formula & symmetry & system & method & result \\
\hline
BaSrCo2Rh4In8 & P2/m & - & DFT-PBEsol & electronic density of states near the Fermi level (within about 0.4 eV) 0.648 states/eV per atom; Hill shear modulus 38.33 GPa; polycrystalline Young's modulus (Hill) 98.05 GPa; polycrystalline Poisson's ratio ν (Hill average) 0.279; speed of sound (longitudinal, polycrystalline) 3.889 km s⁻¹; aggregate shear-wave velocity VS 2.153 km s⁻¹ \\
SnGe11 & C222 & -1.5% biaxial strain in the (010) plane, other dimensions held & DFT-PBEsol & electronic density of states near the Fermi level (within about 0.4 eV) 0.045 states/eV per atom; strain energy per atom 5.440 meV atom⁻¹; average in-plane stress (tensile positive) -2.446 GPa \\
WSnS4 & Pmmn & - & r2SCAN+D3(BJ) & electronic density of states near the Fermi level (within about 0.4 eV) 0.306 states/eV per atom \\
Ti7Mo6 & R-3m & -0.75% biaxial strain in the (0001) plane & DFT-PBEsol & electronic density of states near the Fermi level (within about 0.4 eV) 1.043 states/eV per atom; strain energy per atom 2.125 meV atom⁻¹; average in-plane stress (tensile positive) -2.410 GPa \\